an N vacancy near the interface of SiO2 on Si3N4 (model 2) (at a depth of 0.4 Å in amorphous SiO2 from interface 2, 3-fold coordinated by Si) was studied in r2SCAN meta-GGA (remark: one site in one model; a metastable level in HSE06; the defect moves or rebonds away from this site; the same calculation in HSE06 missed its lab check), where its ε(0/-1) − E_VBM, a-Si3N4 equals 1.32 eV.
H_i point defect near the interface of a-Al2O3 on a-Si3N4 (host a-Si3N4, depth from interface 2: 2.3 Å, bonded neighbors: 1 N at q = +1, 1 Al and 1 Si at q = -1) was studied in r2SCAN meta-GGA (remark: one site in one model; a metastable level in HSE06; the H stays a proton, with its electrons on the stack's own atoms; the same calculation in HSE06 missed its lab check), where its ε(+1/0) − E_VBM, a-Si3N4 equals 3.02 eV.
an N vacancy near the interface of Si3N4 on GaN(1-100) (1.3 Å into the amorphous Si3N4 from interface 2, at a site bonded to 3 Si) was studied in HSE06 hybrid DFT (remark: one site in one model; one charge is only metastable; not converged with the cell's size; this method missed its lab check), where its ε(+1/-1) − E_VBM, a-Si3N4 equals 2.77 eV, its E_C − E_t (+1/-1, a-Si3N4) equals 1.68 eV, its thermodynamic charge transition level ε(0/-1) referenced to the GaN valence band maximum equals 3.44 eV, its E_c − E(0/-1), GaN equals -0.23 eV, its ε(0/-1) − E_VBM, a-Si3N4 equals 2.45 eV and its E_C − E_t (0/-1, a-Si3N4) equals 2.00 eV.